Relaxed structures from a DFT study of the aqueous equilibrium [Hf(H3SiO4)(OH)(H2O)5]²⁺ + H4SiO4 ⇌ [Hf(H3SiO4)2(H2O)6]²⁺; ligand, in any protonation state: silicate

They can include metastable forms and fragments. Learned potentials proposed many of the starting structures.

A dissolved species (18 H, 1 Hf, 14 O and 2 Si atoms, charge +2, singlet), relaxed in B3LYP-D4 in a continuum of water:
35
pbc="F F F"
Hf 0.496 0.649 -0.536
O -0.099 1.212 1.311
Si -0.831 0.705 2.649
O -1.104 1.899 3.733
O 0.21 -0.454 3.229
O -2.32 0.067 2.432
O -1.064 -0.605 -0.772
Si -1.692 -2.064 -0.596
O -0.491 -3.089 -1.079
O -2.138 -2.352 0.965
O -3.087 -2.284 -1.418
O -1.327 1.94 -1.146
O 0.99 2.947 -0.409
O 1.328 -0.98 0.855
O 2.755 0.891 -0.354
O 1.346 -1.107 -1.847
O 0.873 1.345 -2.67
H 1.488 -1.894 0.576
H -0.666 -4.027 -1.247
H -1.169 2.825 -1.513
H 3.246 1.463 -0.967
H -0.379 2.502 3.954
H 1.733 3.318 -0.913
H 1.566 0.92 -3.2
H 2.293 -1.314 -1.818
H -3.131 -2.012 -2.347
H -0.064 -1.036 3.954
H -1.533 -2.848 1.538
H -2.366 -0.781 1.94
H 1.023 -0.992 1.797
H 0.806 2.269 -2.961
H 0.867 -1.957 -1.723
H 3.302 0.104 -0.195
H 1.104 3.244 0.509
H -1.964 1.497 -1.73

A dissolved species (16 H, 1 Hf, 13 O and 2 Si atoms, charge +2, singlet), relaxed in B3LYP-D4 in a continuum of water:
32
pbc="F F F"
Hf -0.608 -0.397 0.398
O -1.444 1.142 -0.582
Si -1.414 2.59 -1.274
O -0.067 3.292 -0.616
O -2.759 3.484 -1.019
O -1.347 2.55 -2.908
O 0.897 -1.049 -0.724
Si 2.413 -1.564 -0.894
O 3.384 -0.508 -1.678
O 2.565 -2.907 -1.811
O 2.895 -1.817 0.669
O -1.908 0.246 2.119
O -1.354 -2.387 1.15
O -1.993 -1.346 -1.119
O 0.733 -1.129 2.108
O 0.685 1.331 1.01
H 0.197 4.199 -0.834
H 1.61 1.208 1.277
H 3.451 0.398 -1.341
H -2.009 1.192 2.316
H 0.853 -0.556 2.882
H -2.275 -2.679 1.046
H -1.831 -2.245 -1.451
H 3.779 -2.153 0.878
H -0.622 2.067 -3.33
H -3.03 3.665 -0.107
H 2.084 -3.706 -1.551
H 0.618 2.165 0.478
H -1.91 -0.224 2.97
H -1.049 -2.674 2.027
H -2.182 -0.783 -1.888
H 1.635 -1.404 1.799

A dissolved species (18 H, 1 Hf, 14 O and 2 Si atoms, charge +2, singlet), relaxed in B3LYP-D4 in a continuum of water:
35
pbc="F F F"
Hf 0.447 0.608 -0.529
O -0.393 1.195 1.208
Si -1.135 0.717 2.553
O -0.09 -0.295 3.364
O -2.499 -0.139 2.291
O -1.61 1.968 3.493
O -1.05 -0.689 -0.941
Si -1.574 -2.183 -0.716
O -0.337 -3.137 -1.248
O -1.94 -2.51 0.86
O -2.992 -2.494 -1.467
O -1.293 1.839 -1.429
O 0.878 2.912 -0.384
O 1.023 -1.026 0.973
O 2.654 0.892 -0.02
O 1.499 -1.129 -1.683
O 1.123 1.295 -2.597
H 1.714 -1.693 0.85
H -0.42 -4.101 -1.301
H -1.105 2.708 -1.819
H 3.202 1.518 -0.52
H 0.545 0.091 3.987
H 1.667 3.306 -0.791
H 1.081 2.214 -2.905
H 2.442 -1.308 -1.54
H -3.105 -2.206 -2.386
H -2.413 -0.996 1.819
H -1.222 -2.835 1.426
H -1.086 2.783 3.49
H 0.848 -0.913 1.935
H 1.897 0.882 -3.013
H 1.031 -1.994 -1.621
H 3.217 0.128 0.189
H 0.843 3.24 0.53
H -1.847 1.354 -2.061

A dissolved species (16 H, 1 Hf, 13 O and 2 Si atoms, charge +2, singlet), relaxed in B3LYP-D4 in a continuum of water:
32
pbc="F F F"
Hf -0.215 -0.311 0.625
O -1.228 1.313 0.021
Si -2.223 2.082 -0.977
O -1.486 2.955 -2.147
O -3.223 3.118 -0.197
O -3.029 0.856 -1.734
O 0.868 -0.939 -0.921
Si 2.316 -1.2 -1.577
O 2.877 0.05 -2.468
O 2.344 -2.425 -2.657
O 3.273 -1.504 -0.261
O -0.811 0.359 2.685
O -0.725 -2.284 1.573
O -1.993 -1.2 -0.396
O 1.598 -1.089 1.791
O 1.287 1.399 0.708
H -1.134 3.832 -1.931
H 2.059 1.42 1.297
H 2.925 0.924 -2.055
H -0.843 1.308 2.893
H 1.903 -0.606 2.576
H -1.638 -2.568 1.746
H -1.96 -2.093 -0.774
H 4.226 -1.654 -0.355
H -3.721 1.018 -2.392
H -3.643 2.83 0.628
H 2.068 -3.308 -2.369
H 0.908 2.293 0.686
H -0.511 -0.1 3.487
H -0.169 -2.6 2.305
H -2.487 -0.612 -1.026
H 2.389 -1.262 1.219

A dissolved species with 12 outer waters (40 H, 1 Hf, 25 O and 2 Si atoms, charge +2, singlet), relaxed in B3LYP-D4 in a continuum of water:
68
pbc="F F F"
Hf 0.408 -0.131 -0.287
O -0.364 1.467 -1.243
Si -1.622 2.213 -1.911
O -1.148 3.475 -2.825
O -2.627 2.796 -0.729
O -2.425 1.124 -2.846
O 1.884 -0.46 -1.586
Si 3.461 -0.502 -1.929
O 4.009 0.901 -2.557
O 3.846 -1.597 -3.09
O 4.167 -0.872 -0.488
O -1.065 0.372 1.398
O -0.132 -2.146 0.436
O -1.054 -1.029 -1.726
O 2.041 -0.839 1.154
O 1.358 1.731 0.7
H -0.402 4.007 -2.436
H 1.662 1.597 1.628
H 3.702 1.723 -2.098
H -1.115 1.327 1.576
H 2.146 -0.345 2.004
H -0.977 -2.605 0.174
H -1.643 -1.796 -1.474
H 5.149 -0.785 -0.363
H -3.374 0.913 -2.62
H -3.111 2.12 -0.208
H 3.721 -2.536 -2.891
H 0.703 2.48 0.742
H -0.883 -0.053 2.293
H 0.16 -2.496 1.317
H -1.587 -0.39 -2.255
H 2.931 -0.866 0.716
O 0.516 -3.095 2.886
H 1.457 -3.276 3.043
H 0.051 -3.909 3.138
O -0.381 -0.649 3.722
H -1.006 -0.674 4.462
H -0.092 -1.58 3.562
O 6.823 -0.627 -0.213
H 7.214 -1.234 0.435
H 7.094 0.257 0.083
O -3.795 0.544 0.661
H -2.883 0.33 0.956
H -4.241 0.909 1.441
O 1.88 0.845 3.251
H 2.524 0.972 3.964
H 1.09 0.409 3.647
O 0.808 4.78 -1.464
H 0.42 4.61 -0.581
H 1.621 4.227 -1.467
O -4.876 0.516 -1.963
H -5.158 -0.38 -2.203
H -4.617 0.457 -1.02
O -2.36 -3.043 -0.649
H -3.233 -2.792 -0.252
H -2.463 -3.924 -1.085
O 3.027 3.021 -1.146
H 2.547 2.557 -0.423
H 3.743 3.506 -0.706
O -0.458 3.743 0.874
H -1.342 3.505 0.518
H -0.614 4.179 1.725
O -4.681 -2.14 0.422
H -4.444 -1.198 0.572
H -4.877 -2.496 1.302
O -2.648 -5.471 -1.878
H -2.272 -5.482 -2.773
H -2.196 -6.196 -1.417

A dissolved species with 12 outer waters (40 H, 1 Hf, 25 O and 2 Si atoms, charge +2, singlet), relaxed in B3LYP-D4 in a continuum of water:
68
pbc="F F F"
Hf -0.33 -0.11 -0.736
O -1.585 1.345 -1.299
Si -2.988 2.009 -1.68
O -2.785 3.539 -2.225
O -4.028 2.073 -0.405
O -3.622 1.045 -2.862
O 0.665 -0.738 -2.359
Si 1.979 -1.389 -3.029
O 2.784 -0.363 -4.006
O 1.643 -2.661 -4.009
O 2.92 -1.861 -1.747
O -0.817 0.699 1.309
O -0.673 -1.968 0.368
O -2.065 -1.249 -1.765
O 1.642 -0.615 0.25
O 0.985 1.787 -0.78
H -1.962 3.952 -1.873
H 1.501 1.915 0.047
H 2.911 0.55 -3.633
H -0.885 1.693 1.404
H 2.104 0.089 0.764
H -1.596 -2.292 0.516
H -2.684 -1.723 -1.153
H 3.905 -1.95 -1.88
H -4.574 1.057 -3.038
H -3.976 1.324 0.245
H 1.217 -3.439 -3.619
H 0.477 2.632 -0.921
H -0.279 0.37 2.083
H -0.092 -2.256 1.139
H -2.626 -0.661 -2.31
H 2.291 -1.031 -0.369
O -1.062 3.357 1.566
H -2.018 3.627 1.65
H -0.609 3.722 2.341
O 0.798 -0.17 3.244
H 0.502 -0.179 4.167
H 0.946 -1.115 2.99
O -3.68 3.975 1.549
H -3.9 3.385 0.789
H -3.852 4.875 1.234
O -0.38 4.134 -0.945
H 0.156 4.939 -1.014
H -0.606 4.035 0.014
O 5.541 -2.125 -2.139
H 5.951 -2.753 -1.523
H 6.029 -1.296 -2.006
O 2.322 1.559 1.68
H 1.885 1.122 2.444
H 3.225 1.769 1.961
O 0.95 -2.739 2.276
H 1.64 -3.124 1.682
H 0.624 -3.474 2.849
O 2.941 2.05 -2.814
H 3.788 2.21 -2.37
H 2.285 1.968 -2.087
O -3.325 -2.339 0.339
H -3.618 -1.534 0.833
H -3.961 -3.048 0.516
O 0.037 -4.769 3.884
H 0.212 -4.607 4.825
H -0.924 -4.893 3.835
O -3.585 0.125 1.437
H -3.982 0.301 2.303
H -2.62 0.291 1.543
O 2.614 -3.806 0.353
H 2.697 -3.195 -0.409
H 3.525 -4.052 0.575

A dissolved species with 12 outer waters (42 H, 1 Hf, 26 O and 2 Si atoms, charge +2, singlet), relaxed in B3LYP-D4 in a continuum of water:
71
pbc="F F F"
Hf -0.178 0.214 0.233
O -1.181 0.573 1.946
Si -2.241 0.124 3.064
O -1.437 -0.458 4.391
O -3.265 -1.069 2.59
O -3.178 1.395 3.502
O -1.191 -1.491 -0.069
Si -1.318 -3.075 0.177
O 0.206 -3.661 -0.06
O -1.886 -3.406 1.684
O -2.408 -3.792 -0.804
O -2.269 0.86 -0.626
O -0.466 2.605 0.388
O 0.99 -0.882 1.875
O 1.879 1.239 0.406
O 1.403 -1.254 -0.682
O 0.104 0.802 -1.942
H 1.933 -1.055 1.669
H 0.337 -4.628 -0.229
H -2.387 1.815 -0.739
H 2.162 1.84 -0.339
H -0.555 -0.033 4.522
H -0.106 3.14 -0.338
H -0.022 1.755 -2.203
H 1.961 -1.025 -1.451
H -2.38 -3.544 -1.767
H -2.865 -1.909 2.277
H -1.278 -3.338 2.47
H -3.164 2.153 2.865
H 0.997 -0.402 2.741
H 0.976 0.543 -2.339
H 1.159 -2.204 -0.696
H 2.642 0.644 0.607
H 0.02 2.898 1.198
H -2.46 0.458 -1.506
O 3.694 -0.615 1.236
H 4.178 -1.153 0.589
H 4.343 -0.381 1.919
O 2.612 0.192 -2.719
H 2.833 0.063 -3.653
H 2.9 1.101 -2.483
O -2.185 -0.3 -3.128
H -2.512 0.208 -3.887
H -1.264 0.005 -2.983
O 1.208 2.849 2.565
H 1.712 3.647 2.788
H 1.746 2.364 1.901
O -3.007 3.361 1.599
H -2.159 3.183 1.144
H -2.931 4.27 1.925
O 2.627 2.756 -1.666
H 1.81 3.143 -2.063
H 3.249 3.488 -1.541
O 0.162 3.336 -2.762
H -0.449 4.051 -2.527
H 0.189 3.308 -3.754
O 0.286 3.173 -5.46
H -0.109 2.351 -5.79
H 1.204 3.145 -5.775
O 1.054 0.615 4.179
H 1.802 0.537 4.789
H 1.129 1.505 3.757
O -0.449 -3.049 3.921
H 0.481 -2.894 3.694
H -0.793 -2.157 4.162
O 0.5 -6.31 -0.505
H 0.388 -6.55 -1.439
H 1.375 -6.656 -0.268
O -2.347 -3.031 -3.385
H -1.551 -3.341 -3.843
H -2.259 -2.048 -3.349

A dissolved species with 12 outer waters (42 H, 1 Hf, 26 O and 2 Si atoms, charge +2, singlet), relaxed in B3LYP-D4 in a continuum of water:
71
pbc="F F F"
Hf -0.504 0.348 0.242
O -1.618 0.954 1.8
Si -2.194 0.893 3.295
O -0.939 0.416 4.28
O -3.408 -0.179 3.487
O -2.782 2.351 3.766
O -1.655 -1.267 -0.045
Si -2.786 -2.352 0.301
O -2.244 -3.834 -0.168
O -3.167 -2.436 1.904
O -4.215 -1.975 -0.413
O -2.331 1.142 -0.928
O -0.452 2.694 0.113
O 0.205 -1.009 2.162
O 1.529 1.117 1.014
O 1.034 -1.215 -0.437
O 0.182 0.82 -1.886
H 1.153 -1.205 2.235
H -1.438 -3.798 -0.736
H -2.154 1.935 -1.473
H 1.882 1.9 0.511
H -0.181 1.047 4.27
H 0.38 3.074 -0.238
H -0.245 1.6 -2.323
H 1.882 -1.344 0.043
H -4.109 -1.532 -1.286
H -3.382 -0.987 2.918
H -2.467 -2.876 2.453
H -2.234 3.099 3.437
H -0.043 -0.575 3.011
H 1.158 0.892 -2.075
H 0.715 -2.085 -0.769
H 2.277 0.47 1.074
H -0.618 3.146 0.978
H -2.766 0.497 -1.542
O 3.119 -2.754 -2.785
H 3.473 -3.644 -2.627
H 2.223 -2.778 -2.41
O -1.272 2.882 -2.874
H -0.955 3.788 -2.734
H -1.588 2.855 -3.791
O 2.766 1.268 -2.435
H 2.937 1.452 -3.371
H 3.433 0.586 -2.161
O -0.807 3.925 2.563
H -0.655 4.88 2.616
H -0.042 3.499 3.019
O 1.054 2.199 3.59
H 1.33 1.796 2.736
H 1.871 2.408 4.067
O 4.433 -0.698 -1.591
H 5.37 -0.681 -1.838
H 4.042 -1.495 -2.035
O -3.428 -0.634 -2.678
H -3.953 -0.289 -3.415
H -2.581 -0.967 -3.065
O -0.878 -1.38 -3.353
H -0.441 -0.62 -2.906
H -0.597 -1.336 -4.279
O 2.191 3.16 -0.581
H 2.539 2.617 -1.329
H 2.86 3.829 -0.374
O -1.009 -3.377 3.214
H -0.666 -4.208 2.85
H -0.453 -2.674 2.818
O -0.012 -3.402 -1.727
H 0.396 -4.165 -2.164
H -0.327 -2.801 -2.447
O 3.367 -0.842 0.881
H 3.942 -0.798 0.076
H 3.855 -1.325 1.564
